Calculated properties

RPBE gives chalcopyrite-type ZnGeP2 (remark: the highest of several in any direction) an ωLO(q → 0) of 372 cm^-1. r2SCAN+U predicts that rutile-type MnF2 (remark: the highest of several in any direction; with HSE06's ε∞) has an ωLO(q → 0) of 495 cm^-1. r2SCAN+D3 predicts that TbMnO3 [Pnma] (remark: the highest of several in any direction; with HSE06's ε∞) has an ωLO(q → 0) of 737 cm^-1. BLYP gives ZnGa2O4 spinel (remark: the highest of several) an ωLO(q → 0) of 604 cm^-1. PBE+U gives Li3NiCoMnO6 [C2, no. 5] (remark: the highest of several in any direction) an ωLO(q → 0) of 641 cm^-1. RPBE predicts that rock-salt YbS (remark: the same as its TO mode, since it is a metal in this method) has an ωLO(q → 0) of 195 cm^-1. Experimentally, it has a zone-centre LO phonon of 272 cm⁻¹ (IR). DFT (PBEsol) predicts that SbSeI [Pnma, no. 62] (remark: the highest of several in any direction) has an ωLO(q → 0) of 211 cm^-1. HSE06+D3 predicts that scheelite LiYF4 (remark: the highest of several in any direction) has an ωLO(q → 0) of 598 cm^-1. DFT (PBEsol) predicts that Bi2Mo2O9 [P21/c] (remark: the highest of several in any direction) has an ωLO(q → 0) of 907 cm^-1. B3LYP predicts that HgCl [I4/mmm, no. 139] (remark: the highest of several in any direction) has an ωLO(q → 0) of 294 cm^-1. HSEsol predicts that kyawthuite (BiSbO4) [C2/c, no. 15] (remark: the highest of several in any direction) has an ωLO(q → 0) of 787 cm^-1. DFT (r2SCAN) gives chalcostibite CuSbS2 [Pnma] (remark: the highest of several in any direction) an ωLO(q → 0) of 346 cm^-1. r2SCAN+rVV10 predicts that zircon-type NdVO4 (remark: the highest of several in any direction) has an ωLO(q → 0) of 961 cm^-1. PBE0 predicts that spinel ZnCr2S4 [Fd-3m] (remark: the highest of several) has an ωLO(q → 0) of 408 cm^-1. HSE06+D3 gives monoclinic CuO [C2/c, no. 15] (remark: the highest of several in any direction) an ωLO(q → 0) of 682 cm^-1. r2SCAN+D4 predicts that KYbW2O8 [C2/c, no. 15] (remark: the highest of several in any direction; with HSE06's ε∞) has an ωLO(q → 0) of 951 cm^-1. revPBE gives Na2Ti3O7 [P21/m, no. 11] (remark: the highest of several in any direction) an ωLO(q → 0) of 895 cm^-1. revPBE gives ErPO4 [I41/amd] (remark: the highest of several in any direction) an ωLO(q → 0) of 1126 cm^-1. vdW-DF3-opt2 predicts that rock-salt TiN [Fm-3m] (remark: the same as its TO mode, since it is a metal in this method) has an ωLO(q → 0) of 530 cm^-1. PBE+D3 gives tetragonal Na3SbS4 [P-421c, no. 114] (remark: the highest of several in any direction) an ωLO(q → 0) of 389 cm^-1. PBE0 gives zircon-type ScPO4 [I41/amd, no. 141] (remark: the highest of several in any direction) an ωLO(q → 0) of 1224 cm^-1. r2SCAN+D4 gives MnWO4 [P2/c, no. 13] (remark: the highest of several in any direction; with HSE06's ε∞) an ωLO(q → 0) of 883 cm^-1. r2SCAN+rVV10 predicts that LiNiPO4 [Pnma, no. 62] (remark: the highest of several in any direction; with HSE06's ε∞) has an ωLO(q → 0) of 1182 cm^-1. B3LYP gives CdSiP2 [I-42d, no. 122] (remark: the highest of several in any direction) an ωLO(q → 0) of 490 cm^-1.